Calculated properties

compound & space group & system & method & remark & result \\
\hline
RuAl & Pm$\bar{3}$m & vacancy–N complex (Vac$_{\mathrm{Ru}}$–N$_{\mathrm{i}}$) & RPBE & not checked against measurements & defect formation energy relative to the lowest-energy N site at the Ru-rich limit where a native defect becomes spontaneous 1.60 eV; defect formation energy relative to the lowest-energy N site at the Al-rich limit where a native defect becomes spontaneous 0.56 eV; defect formation energy relative to the lowest-energy N site, with chemical potentials halfway between their extremes 1.08 eV \\
As substituting for Si at the coincidence interface of tetragonal MoSi2(110) with bcc Ta(110) & - & one solute atom per 1.06 nm², matched at 3:7 surface cells, rotated by 24.7°, Ta strained by 1.4% and -3.1% & RPBE & the same calculation in r2SCAN missed its lab check; an idealized interface, with no sites tried inside the Ta; the conductor would break within itself first & free-surface minus interface segregation energy per solute atom (Rice-Wang, negative = embrittling), with the solute on the MoSi$_{2}$ fracture surface -0.55 eV \\
SiH$_{2}$I$_{2}$ on the clean TiN(111) surface, Ti-terminated & - & coverage 1.08 per nm², reacted: split into SiH (on Ti), H (on Ti) and 2 × I (on Ti), 1 Si-H and 2 I-Si bonds opened & r2SCAN+rVV10 & this method missed its lab check; the program warned about an electronic state; may include a change of the slab's magnetic state; the slab's magnetism is unchecked; the slab's magnetism is probably much exaggerated & ΔE$_{ads}$, reactive, from the gas phase (exothermic < 0) -8.07 eV \\
Os on Pt's site in free-standing monolayer 1T-PtS2 & - & - & r2SCAN+rVV10 with spin–orbit coupling & such values missed their lab check & charge-state transition level (2-/-) referenced to the VBM 2.72 eV; charge-state transition level (2-/-) under the CBM -0.71 eV; ε(-1/-2) − E$_{vac}$ -3.88 eV \\
the gas-phase ligand exchange MoF5 + SiH3N(CH3)2 → Mo(N(CH3)2)F4 + SiH3F & - & - & PBE0-D3(BJ)//ωB97X-D3(BJ) (ωB97X-V for some structures) & not checked against measurements & activation enthalpy at 298 K relative to the separated reactants on the doublet surface -57.2 kJ mol⁻¹ \\
MoSi$_{2}$ & I4/mmm & cleavage along a (001) plane doped with Zr at Mo sites, C11b structure, Zr sheet of 2.44 nm⁻² or 1 per 4 primitive surface cells, uncharged cell, fracture plane between atomic layers spaced 1.33 Å, Si outermost on each face & r2SCAN & not checked against measurements & rigid ΔW$_{sep}$ per Zr atom (doped minus pure crystal) -0.79 eV; peak tensile stress in unrelaxed cleavage 33.4 GPa; relative change in cohesive strength (peak traction) vs. the pure crystal -5.5 % \\
gaseous La(CF3)2 & - & name: bis(trifluoromethyl)lanthanum & binary-encounter-Bethe (BEB) theory on G0W0 levels//ωB97X-D3(BJ) & not checked against measurements & maximum total EI cross section 16.3 Å²; electron impact energy at maximum σ$_{ion}$ 96 eV \\
Ru incorporated on the Si sublattice where Si-terminated CoSi$_{2}$(111) meets β-Si$_{3}$N$_{4}$(0001) in a coincidence lattice & - & 1 solute per 0.49 nm², 4:1 surface unit cell match, twist angle 0°, Si$_{3}$N$_{4}$ strain -1.2% and -1.2% & r2SCAN & not checked against measurements; an idealized interface, with no sites tried inside the Si3N4; depends on the coverage, as the cell is narrow & minimum segregation energy over all sites, relative to a substitutional site in bulk CoSi$_{2}$ (negative if bound) -0.44 eV \\
aqueous SiH(OH)$_{2}$-SiH$_{3}$ + H2O reaction assisted by NH$_{3}$ (Si–Si cleavage in a cluster model of silicon) & - & 3 extra explicit H2O, [etchant] = 1 M, associative pathway & B3LYP-D4/C-PCM & this method missed its lab check & Gibbs energy change at 25 °C on going from the structure at the foot of the ωB97M-V barrier to the one at its top 60.9 kJ mol⁻¹ \\
beta-Ga$_{2}$O$_{3}$ & - & Li–Fe complex (Li$_{\mathrm{Ga}}$–Fe$_{\mathrm{Ga}}$), charge 0, spin 5/2, on the Ga site with 4 O at a mean 1.84 Å and the Ga site with 6 O at a mean 2.00 Å, about C1 symmetry, nucleus: O with 2 Ga at 1.85 to 1.97 Å and 1 Fe at 1.93 Å, 1.93 Å from the atom with the most spin & DD-PBE0 on HSE06 geometries & - & ¹⁷O hyperfine coupling (A$_{xx}$ + A$_{yy}$ + A$_{zz}$)/3 -10.4 MHz; ¹⁷O anisotropic hfi parameter (A∥ − a)/2 -1.08 MHz; electric quadrupole interaction constant eQV_zz/h of O-17 5.51 MHz; spin density integrated over the atom's Voronoi cell 0.072 electrons \\
the aqueous cleavage of the Si-Ge bond of Si(OH)-Ge at a corner of a ten-atom cage cut from silicon and capped with H, as on a (111) face, with Si elsewhere (a cluster model of SiGe) by HF2⁻ & - & 3 further explicit waters, etchant at 1 mol/L, associative path & ωB97M-V/C-PCM//B3LYP-D4 & this method missed its lab check; the change with temperature is unreliable; rough, as its top isn't a saddle; ωB97M-V's barriers for Ge and SiGe are far above those from measured etch rates & base-10 logarithm of the per-bond Eyring rate in s⁻¹ at 80 °C and an etchant concentration of 1 mol L⁻¹ 3.6 \\
4H-SiC & P63mc & Sc on Si's site next to vanadium (V, which isn't a vacancy) on Si's site, on the quasi-cubic site of Si and the quasi-cubic site of Si, net spin 1 μB at charge +1 and 0 μB at charge 0, in a metastable form at charge 0 & HSE06 & - & mass-weighted atomic displacement between the relaxed +1 and 0 charge states 1.07 amu^½ Å; largest atom displacement on changing charge state, +1/0 0.14 Å \\
2H-WS$_{2}$ (P63/mmc) substitutionally doped with nitrogen to 3.7×10²⁰ cm⁻³ (1% of the sulfur sites) & - & neutral dopants periodically arranged in the layered bulk, cell fixed to the undoped r2SCAN+rVV10 one, spin-orbit interaction omitted & LAK on r2SCAN+rVV10 geometries & not checked against measurements & rigid-band Fermi energy measured downward from the valence band edge of the dopant-free host at matched hole density 0.277 eV; rigid-band density of states at the Fermi level of the undoped host at the same hole concentration 2.1e+21 per eV per cm³ \\
low-cristobalite SiO$_{2}$ (101) facet terminated by single silanols at 4.9/nm² & - & N atom (in C6H19N3OTa; bonded to 2 C and Ta; N-C 1.45 to 1.46 Å, N-Ta 2.00 Å) of the adsorbed product of the step O-Ta(NMe2)4* + H2O → O-Ta(NMe2)3(OH)* + HNMe2 (earlier: Ta(NMe2)5 binds at O-H and loses NMe2 as HNMe2), at a coverage of 0.61/nm² & r2SCAN ΔSCF on r2SCAN+rVV10 geometries & not checked against measurements; the product may have lower forms & N 1s BE shift, ref. N bonded to 2 C and Ta in gaseous Ta(NMe2)5, averaged over 5 such atoms 0.72 eV; initial-state effect on the N 1s CLBE shift, referenced to N bonded to 2 C and Ta in Ta(NMe2)5 vapor, mean over 5 such atoms 1.23 eV; ΔE$_{FS}$, final-state part of the N 1s CLS referenced to N bound to 2 C and Ta in gaseous Ta(N(CH3)2)5, mean of 5 such atoms -0.51 eV \\
[La(C$_{2}$O$_{4}$)$_{2}$(H$_{2}$O)$_{4}$]− in water & - & dodecahedral, singlet, ligand bound by 4 carboxyl O; ligand, in any protonation state: oxalate & ωB97M-V/SMD//B3LYP-D4 with 12 explicit outer waters & - & sum of IAO charges on the outer-shell water molecules -0.10 e \\
ordered In$_{0.5}$Al$_{0.5}$P & P$\bar{4}$m2 & In-site Pt (Pt$_{\mathrm{In}}$) & r2SCAN & the spin is unsure & number of unpaired electrons in the +2 charge state 1; number of unpaired electrons in the +1 charge state 0.0; number of unpaired electrons in the 0 charge state 1; number of unpaired electrons in the -2 charge state 1; on-site magnetic moment of Pt in the +2 charge state, integrated over the PAW sphere 0.26 μB; on-site magnetic moment of Pt in the 0 charge state, integrated over the PAW sphere 0.28 μB \\
amorphous In-Ga-O with In:Ga = 1:5 & - & O atom (neighbours Ga at 1.85 Å (which has 4 O), Ga at 1.89 Å (4 O), In at 2.13 Å (5 O); 2.38 Å from the defect) at an O vacancy (charge +2; the missing O was bonded to 1 In and 2 Ga; nearest metals Ga at 1.9 Å, In at 2.2 Å, Ga at 2.3 Å, Ga at 3.2 Å and Ga at 3.3 Å), broadened by 1 eV, energy scale aligned to the experimental peak of ZnO & r2SCAN with half a core hole & not checked against measurements; a learned potential made the glass & O K-edge absorption cross section at the 1st of 2 peaks 0.95 Mb; maximum cross-section σ$_{max}$ of O K-edge absorption peak 2 of 2 0.99 Mb \\
intermediate in the gas-phase exchange of ligands between Co(CH$_{2}$CHCH$_{2}$)(CO)$_{3}$ and SiCl$_{4}$ to give CoCl(CO)$_{3}$ and SiCl$_{3}$CH$_{2}$CHCH$_{2}$ & - & S = 0, has the new Co–Cl bond and the Co–C bond to be cleaved, lacks the other reacting bonds & ωB97M-V//ωB97X-D3(BJ) & not checked against measurements & 298 K enthalpy referenced to the isolated reactants 109.9 kJ mol⁻¹ \\
amorphous SiO2 on amorphous InGaZnO4 (model 2) & - & Zn atom (bonded to 3 O at 1.93 to 2.09 Å and 1 N at 1.95 Å; bonded to the added N; 1.4 Å into the amorphous InGaZnO4 from the interface) at an O vacancy with added N (charge -1; 2.2 Å into the amorphous InGaZnO4 from the interface) in a stack & HSE06 ΔSCF & atoms' shifts narrowly missed their lab check; one small model of the interface; includes a wider rearrangement of the stack & Zn 2p BE shift vs. the same atom without the defect -0.60 eV \\
gaseous MgCpPh & - & name: (cyclopentadienyl)(phenyl)magnesium & binary-encounter-Bethe (BEB) theory on Hartree-Fock orbitals with an ωB97M-V threshold & not checked against measurements & Maxwell-averaged electron ionisation rate coefficient ⟨σv⟩ at T$_{e}$ = 2 eV 1.3e-15 m³/s; Maxwell-averaged electron ionisation rate coefficient ⟨σv⟩ at T$_{e}$ = 3 eV 8.2e-15 m³/s; Maxwell-averaged electron ionisation rate coefficient ⟨σv⟩ at T$_{e}$ = 5 eV 4.4e-14 m³/s; Maxwell-averaged electron ionisation rate coefficient ⟨σv⟩ at T$_{e}$ = 10 eV 2e-13 m³/s \\
reaction ZrCp2* → Zr(Cp)* + (Cp)* on Al-terminated D023-ZrAl3(110) & - & - & harmonic transition-state theory on r2SCAN+rVV10//rev-vdW-DF2 & the same calculation in rev-vdW-DF2 missed its lab check on barriers; the saddle is mainly another motion than the bond's breaking & log10 of the rate constant of the forward reaction in s⁻¹ at 200 °C 9.0; log10 of the rate constant of the forward reaction in s⁻¹ at 300 °C 9.8; log10 of the rate constant of the forward reaction in s⁻¹ at 400 °C 10.3; log10(k$_{rev}$/s⁻¹) at 300 °C, per site at unit coverages 5.5 \\
amorphous In-Ga oxide (In:Ga = 1:1) & - & O atom (bonded to 3 In and 1 Ga; to 2 In and 1 Ga without the defect; 3.66 Å from the defect) at an O vacancy holding one H (charge -1; as H on metal; the missing O was bonded to 1 In and 2 Ga; nearest metals Ga at 2.0 Å, Ga at 2.2 Å, In at 2.3 Å, In at 2.8 Å and In at 3.5 Å) & LAK on r2SCAN geometries & such values missed their lab check; a learned potential made the glass; metals trap two of the electrons, and in HSE06 such forms are almost never as stable as charge +1; includes a lasting rearrangement of the glass & ¹⁷O quadrupolar coupling constant C_Q 1.38 MHz \\
reaction Al(CH3CH(CH2)CH3)2(Me-amd)* → Al(CH3CH(CH2)CH3)(Me-amd)* + CH3CH(CH2)CH3* on Al-terminated NiAl(100) & - & Me-amd: N,N'-dimethylacetamidinate & RPBE//rev-vdW-DF2 & the saddle is mainly another motion than the bond's breaking & transition-state energy relative to the adsorbed reactant 0.17 eV; transition-state level on the energy profile, with the gas-phase reactant as zero -0.53 eV \\
N$_{2}$H$_{4}$* → NH$_{2}$NH* + H* on Ir(211) precovered with 9.1 NH/nm² & - & surface cell area 1.09 nm² & RPBE//rev-vdW-DF2 & the layer rearranges into a higher form than its reference, and a lower one may exist; any barrier to entering the layer is left out & transition-state level on the energy profile, with the gas-phase reactant as zero 1.03 eV \\
GaN(0001), with NH2 on three in four of the top Ga atoms and NH3 on the rest & - & etch step *Ga + *NH2 + HF(g) + HF(g) → *Ga-F + HF(g) + NH3(g) (HF turning NH2 into NH3, with a second HF as the proton's relay), 1.05 nm² cell & r2SCAN+rVV10 & the polar slab has an unscreened field & change in zero-point energy from the separated reactants to the separated products 0.01 eV \\
amorphous Ga-Zn-O with Ga:Zn = 5:1 & - & Ga atom (bonded to 4 O; 2.89 Å from the defect) at an O vacancy (charge 0; the missing O was bonded to 2 Ga and 1 Zn; nearest metals Ga at 1.6 Å, Ga at 1.6 Å, Zn at 2.3 Å, Ga at 2.9 Å and Ga at 3.2 Å) & LAK on r2SCAN geometries & such values missed their lab check; a learned potential made the glass & C_Q (e²qQ/h) of ⁷¹Ga 17.0 MHz \\
aminated monoclinic HfO2(001), with 3.8 bridging NH2 and 3.8 bridging OH per nm² & - & P atom (bonded to 3 H, and to Hf of the surface) of intact adsorbed PH3, coverage 0.95 per nm² & r2SCAN ΔSCF on r2SCAN+rVV10 geometries & its lab check passed, but had no case like this; the surface is metastable, as it has a lower form & binding energy E$_{b}$ of the phosphorus 2p3/2 level with respect to the vacuum level of the surface without adsorbates (calibrated to one measured line) 136.10 eV \\
amorphous In-Ga-Zn oxide (In:Ga:Zn = 2:1:3) & - & Zn atom (bonded to 4 O; 3.61 Å from the defect) at interstitial H (charge -1; as a hydroxyl; nearest metals Zn at 2.6 Å, Zn at 2.6 Å, In at 2.6 Å, In at 2.8 Å and In at 2.8 Å) & r2SCAN & such values missed their lab check; a learned potential made the glass; it may ionize in a larger cell; metals trap two of the electrons, and in HSE06 such forms are almost never as stable as charge +1; includes a lasting rearrangement of the glass & ⁶⁷Zn quadrupolar coupling constant C_Q 24.3 MHz; asymmetry η$_{Q}$ of the quadrupole coupling tensor 0.43 \\
monoclinic ZrO$_{2}$ & - & Zr-site Be (Be$_{\mathrm{Zr}}$), spin magnetic moments of 1 and 0 μB in charge states -1 and -2, respectively & DD-r2SCAN & it has rearranged away from the named sites; one charge is never the lowest (negative U) & charge-state transition level (2-/-) referenced to the VBM 1.36 eV; charge-state transition level (2-/-) under the CBM 4.65 eV \\
H transfer to the surface (SiH$_{3}$N(CH$_{3}$)$_{2}$* → SiH$_{2}$N(CH$_{3}$)$_{2}$* + H*) on the Si-terminated TaSi$_{2}$(10$\bar{1}$2) slab with a preadsorbed I layer of 6.5 atoms nm⁻² & - & surface cell area 1.53 nm² & harmonic transition-state theory on rev-vdW-DF2 & this method missed its lab check on clean surfaces' barriers; the surface itself rearranges; the search may have missed a lower arrangement of the layer; may be too fast, as any rise to the separated fragments isn't counted & log₁₀ of the reaction probability per gas-surface collision at 300 °C, without blocking by the layer -18.4 \\
diamond cubic Si & Fd-3m & Ge on Si's site next to Pt on Si's site, net spin 0 μB at charge 0 and 1 μB at charge -1 & DD-r2SCAN & the spin is unsure; the pair isn't bound at some charges; the carrier changes its orbital on the way; from an extrapolated curve; such barriers missed their lab check, and real ones can be far lower & classical electron capture barrier at charge 0 from the configuration coordinate diagram 0.03 eV \\
CaF2 & Fm-3m & vacancy of Ca, net spin 0 μB at charge 0 and 1 μB at charge -1 & HISS & this method missed its lab check & charge-state transition level (-/0) referenced to the VBM 2.35 eV; charge-state transition level (-/0) under the CBM 8.24 eV \\